Calculated properties

[rev-vdW-DF2] AlB5N6 (P-62m) (remark: doubtful): mean electron effective mass = 1.00 m_e
[DFT (LDA)] Sc2Ge2Te5 (P-3m1), +2% biaxial strain in the (0001) plane (remark: doubtful): mean electron effective mass = 0.71 m_e
[rev-vdW-DF2] Sn2AsBr (Pmn21) (remark: doubtful: the gap is so narrow that the bands may be inverted): mean electron effective mass = 0.19 m_e
[optB88-vdW] Cd4S3Se (P3m1), -1.5% biaxial strain in the (0001) plane: mean electron effective mass = 0.09 m_e